At the HSE06@PBE level, Zr2GeSiO8 in I-4 shows a theoretical band gap of 6.21 eV.

According to DFT-LDA, a TiNiSi2(100) slab in Pmn21 (3.8 Å thin film) has a density of states within about 0.2 eV of the Fermi level of 0.615 states/eV per atom.

At the HSE06 hybrid DFT level, the Sb_S defect in a sheet of WSSe (on 1 of 12 sublattice sites) (remark: doubtful) shows a net spin moment of the cell of 1 μB.

According to r2SCAN meta-GGA, a rocksalt niobium(IV) carbide(001) slab (11.1 Å thin film) (remark: doubtful: it includes the strain energy of another functional's geometry) has a surface energy of 1.50 J/m². Measurements on NbC (Fm-3m) find a mean surface energy of 2.35 J/m².

At the rSCAN level, TiW2NbO8 in Pmmm shows a volume of 11.1 Å³ per atom.

According to PET-OMat-S (machine-learned potential), the neutral H_i defect in Ag2CdO4 in I41/amd (28-atom supercell, elemental reference states) has a formation energy of -1.28 eV.

According to r2SCAN meta-GGA, the Pb_Ga defect in a sheet of InGaS2 (on 1 of 9 sublattice sites) (remark: doubtful) has an ionization energy of 5.45 eV.

According to HSE06@PBE, ferroelectric LN in R3c has a theoretical band gap of 5.46 eV. As measured, it has an optical gap of 3.78 eV (single crystal, indirect, non-reduced crystal, optical absorption).